Task: estimate the LAK on r2SCAN+rVV10 geometries result for 2H-MoS2:Fe (P63/mmc, [Fe] = 7.7×10²⁰ cm⁻³, 4.17% of Mo sites) (bulk layered crystal, periodic neutral dopants, undoped r2SCAN+rVV10 lattice, site symmetry mm2, no SOC) (remark: not checked against measurements; another form is close in energy, and other methods may prefer it).
Answer: calculated mean energy of the minority-spin impurity band in the gap (above the valence band edge) 0.73 eV, calculated bottom of the minority-spin impurity band in the gap (above the valence band edge) 0.55 eV, calculated top of the minority-spin impurity band in the gap (above the valence band edge) 0.82 eV, filling of the minority-spin impurity band in the gap 0.0 %, share on Fe of the minority-spin impurity band in the gap 36 % and share on Fe's neighbors of the minority-spin impurity band in the gap 7 %

Task: estimate the TASK on r2SCAN geometries result for SiGe (F-43m) with Mg on 3.12% of the Ge sites (7.3×10²⁰ cm⁻³) (ordered alloy, periodic array of neutral dopants, at the undoped r2SCAN lattice, no spin-orbit coupling) (remark: not checked against measurements; its carriers are neither clearly free nor bound; the valence band edge is ill-defined).
Answer: calculated mean energy of the minority-spin impurity band in the gap (above the valence band edge) 0.11 eV, calculated bottom of the minority-spin impurity band in the gap (above the valence band edge) -0.03 eV, calculated top of the minority-spin impurity band in the gap (above the valence band edge) 0.39 eV, filling of the minority-spin impurity band in the gap 23 %, share on Mg of the minority-spin impurity band in the gap 4 % and share on Mg's neighbors of the minority-spin impurity band in the gap 29 %

Q: What does LAK on r2SCAN geometries give for bulk GaP (F-43m) in which 1.56% of the gallium sites are occupied by carbon (impurity density 3.9×10²⁰ cm⁻³) (periodically doped with neutral impurities, r2SCAN cell parameters from before doping, excluding SOC) (remark: not checked against measurements)?
A: The calculated mean energy of the minority-spin impurity band in the gap (above the valence band edge) is 1.70 eV, the calculated bottom of the minority-spin impurity band in the gap (above the valence band edge) is 1.35 eV, the calculated top of the minority-spin impurity band in the gap (above the valence band edge) is 1.80 eV, the filling of the minority-spin impurity band in the gap is 43 %, the share on C of the minority-spin impurity band in the gap is 19 % and the share on C's neighbors of the minority-spin impurity band in the gap is 33 %.

Q: What does TASK on r2SCAN geometries give for AlN:Ge (P63mc, [Ge] = 3.0×10²¹ cm⁻³, 6.25% of Al sites) (periodically doped with neutral impurities, r2SCAN cell parameters from before doping, excluding SOC) (remark: not checked against measurements; its carriers are neither clearly free nor bound)?
A: The calculated mean energy of the minority-spin impurity band in the gap (above the valence band edge) is 5.62 eV, the calculated bottom of the minority-spin impurity band in the gap (above the valence band edge) is 4.57 eV, the calculated top of the minority-spin impurity band in the gap (above the valence band edge) is 6.23 eV, the filling of the minority-spin impurity band in the gap is 20 %, the share on Ge of the minority-spin impurity band in the gap is 38 % and the share on Ge's neighbors of the minority-spin impurity band in the gap is 49 %.

Task: estimate the LAK on r2SCAN geometries result for AlSb (space group F-43m) doped with O to 1.1×10²¹ cm⁻³ (6.25% substitution of Sb) (neutral dopant array, unrelaxed cell (undoped r2SCAN+rVV10 lattice), site symmetry 3m, SOC off) (remark: not checked against measurements).
Answer: calculated mean energy of the minority-spin impurity band in the gap (above the valence band edge) 1.19 eV, calculated bottom of the minority-spin impurity band in the gap (above the valence band edge) 0.68 eV, calculated top of the minority-spin impurity band in the gap (above the valence band edge) 1.37 eV, filling of the minority-spin impurity band in the gap 0.0 %, share on O of the minority-spin impurity band in the gap 8 % and share on O's neighbors of the minority-spin impurity band in the gap 26 %

Q: What does r2SCAN on r2SCAN+rVV10 geometries give for 2H-MoTe2 (P63/mmc) with Ti on 4.17% of the Mo sites (5.4×10²⁰ cm⁻³) (bulk layered crystal, periodic array of neutral dopants, at the undoped r2SCAN+rVV10 lattice, site symmetry mm2, no spin-orbit coupling) (remark: not checked against measurements; another form is close in energy, and other methods may prefer it; its carriers are neither clearly free nor bound; the valence band edge is ill-defined)?
A: The calculated mean energy of the minority-spin impurity band in the gap (above the valence band edge) is 0.21 eV, the calculated bottom of the minority-spin impurity band in the gap (above the valence band edge) is 0.17 eV, the calculated top of the minority-spin impurity band in the gap (above the valence band edge) is 0.28 eV, the filling of the minority-spin impurity band in the gap is 1 %, the share on Ti of the minority-spin impurity band in the gap is 11 % and the share on Ti's neighbors of the minority-spin impurity band in the gap is 8 %.

Task: estimate the DFT-r2SCAN result for GaN:Ca (P63mc, [Ca] = 1.2×10²¹ cm⁻³, 2.78% of Ga sites) (periodically doped with neutral impurities, r2SCAN cell parameters from before doping, excluding SOC) (remark: not checked against measurements; its carriers are neither clearly free nor bound; the valence band edge is ill-defined).
Answer: calculated mean energy of the minority-spin impurity band in the gap (above the valence band edge) 0.18 eV, calculated bottom of the minority-spin impurity band in the gap (above the valence band edge) 0.14 eV, calculated top of the minority-spin impurity band in the gap (above the valence band edge) 0.20 eV, filling of the minority-spin impurity band in the gap 9 %, share on Ca of the minority-spin impurity band in the gap 7 % and share on Ca's neighbors of the minority-spin impurity band in the gap 46 %

Task: estimate the DFT-r2SCAN result for MgZnO2, Pmc2₁ phase, with 12.5% of Zn replaced by Nb (2.6 × 10^21 cm^-3) (chemically ordered alloy, neutral supercell dopants, host r2SCAN lattice constants, m site symmetry, SOC neglected) (remark: not checked against measurements; the host is distorted throughout the cell; another form is close in energy, and other methods may prefer it).
Answer: calculated mean energy of the minority-spin impurity band in the gap (above the valence band edge) 2.70 eV, calculated bottom of the minority-spin impurity band in the gap (above the valence band edge) 2.08 eV, calculated top of the minority-spin impurity band in the gap (above the valence band edge) 2.90 eV, filling of the minority-spin impurity band in the gap 100 %, share on Nb of the minority-spin impurity band in the gap 3 % and share on Nb's neighbors of the minority-spin impurity band in the gap 2 %

Task: estimate the LAK on r2SCAN geometries result for diamond (Fd-3m) with Ga_C defects at a concentration of 1.4×10²¹ cm⁻³ (site fraction 0.781%) (periodically doped with neutral impurities, r2SCAN cell parameters from before doping, excluding SOC) (remark: not checked against measurements; its carriers are neither clearly free nor bound; the valence band edge is ill-defined).
Answer: calculated mean energy of the minority-spin impurity band in the gap (above the valence band edge) 0.41 eV, calculated bottom of the minority-spin impurity band in the gap (above the valence band edge) 0.23 eV, calculated top of the minority-spin impurity band in the gap (above the valence band edge) 0.66 eV, filling of the minority-spin impurity band in the gap 58 %, share on Ga of the minority-spin impurity band in the gap 21 % and share on Ga's neighbors of the minority-spin impurity band in the gap 30 %